{"formula": "Zn3CdSeTe3", "sg": "#8", "xc": "HSE06", "lattice parameter along the a axis [Å]": 7.522, "unit-cell edge length b [Å]": 4.346, "unit-cell edge length c [Å]": 14.39, "mass per unit volume [g/cm^3]": 5.523, "mean nearest-neighbor separation [Å]": 2.610, "average bond length from Se to its 4 closest atoms [Å]": 2.614}